DFT results

WSSe (space group P-6m2) was studied in r2SCAN+D3(BJ), where its ρ_calc equals 8.505 g/cm3, its average nearest-neighbor distance ⟨d_NN⟩ equals 2.467 Å, its lattice parameter along the a axis equals 3.229 Å, its c-axis length equals 12.75 Å and its mean bond length between the W site and its 6 nearest neighbours equals 2.467 Å.